Task: estimate the LAK result for Hf2TiZr6Ag3 [#65] (remark: doubtful: it includes the strain energy of another functional's geometry).
Answer: energy of mixing from HfZr2Ag and TiZr2Ag in the P4/mmm structure 6.400 meV/atom

Task: estimate the r2SCAN result for Fe2Rh6Al3Ga [I4mm].
Answer: density of states within about 0.4 eV of the Fermi level 0.404 states/eV per atom, spin polarisation near the Fermi level -45.82 %, highest zone-centre vibration of the computed cell 362.4 cm⁻¹, largest spin moment on one atom 3.450 μB and energy of mixing from FeRh3Al2 and FeRh3Ga2 in the P4/mmm structure 0.332 meV/atom

Task: estimate the MS1 result for ZrMoSi4C6 [#25].
Answer: density of states within about 0.4 eV of the Fermi level 0.186 states/eV per atom

Task: estimate the LDA result for RbWF6 [#148] (remark: doubtful: it includes the strain energy of another functional's geometry).
Answer: formation energy -2.90 eV per atom
Measurements on RbWF6 (phase not stated) find a formation enthalpy of -2236 kJ/mol (single crystal).

Q: What does PET-MAD-S 1.6 (machine-learned potential) give for NbIrSi [#216]?
A: The longitudinal speed of sound in a polycrystal is 5.510 km/s, the transverse speed of sound in a polycrystal is 2.885 km/s and the elastic Debye temperature is 370.4 K.

Q: What does PBEsol+DMFT give for Ru2PdPtO8 [Immm]?
A: The largest lasting moment of a d shell in the paramagnet is 1.475 μB and the largest instantaneous moment of a d shell is 2.026 μB.

Task: estimate the PBEsol result for VRu2Si [#225] (remark: not the ground state).
Answer: density of states within about 0.2 eV of the Fermi level 0.839 states/eV per atom, mean Fermi velocity 2.031 10⁵ m/s, spin polarisation near the Fermi level 70.19 % and largest spin moment on one atom 0.798 μB

Q: What does PBEsol give for KInS2 [#119]?
A: The static dielectric constant is 10.7.